At the r²SCAN+SOC level, the (11-20) face of MgScPd4Sn2 (space group No. 166) (slab thickness = 11.4 Å) shows a WF of 4.15 eV.

At the optB88-vdW level, the (110) face of Ta3NbC (space group No. 12) (slab thickness = 12.5 Å) shows a WF of 3.79 eV.

According to vdW-DF2, an ultrathin sheet of Sn3CuO4 (remark: doubtful) has a WF of 5.00 eV.

At the BEEF-vdW level, the (10-10) surface of Ni2Zn2Ge (space group P-3m1) (10.2 Å film) shows a WF of 4.54 eV.

According to DFT (PBEsol), the (100) face of IrPt (space group No. 129) (slab thickness = 8.2 Å) has a WF of 5.29 eV.

At the WC level, the (010) surface of Au2Cu (space group Pnma) (6.0 Å film) shows a WF of 4.86 eV.

According to HISS, the (110) surface of HfRuSb (space group F-43m) (8.8 Å film) has a WF of 4.05 eV.

According to r2SCAN meta-GGA, the (11-20) surface of CoPt3Ni3 (space group R3m) (5.3 Å film) has a WF of 4.85 eV.

At the HSE06 hybrid DFT level, the (11-20) face of SrAl (space group No. 166) (slab thickness = 6.7 Å) shows a WF of 3.11 eV.

At the r2SCAN meta-GGA level, the (110) face of CrRu5Al4 (space group No. 123) (slab thickness = 4.2 Å) (remark: doubtful) shows a WF of 4.59 eV.

At the r2SCAN meta-GGA level, a film, in (10-10) orientation, of Pd2Ga2Al (approximately 11 Å thick, indexed in the ordered unit cell, with Zn on the outermost Ga sites) shows a WF of 4.42 eV.

At the HSE06 hybrid DFT level, a film, in (110) orientation, of Sc2ZrZn (ca. 9 Å thick, in the ordered crystal's own setting) shows a WF of 3.40 eV.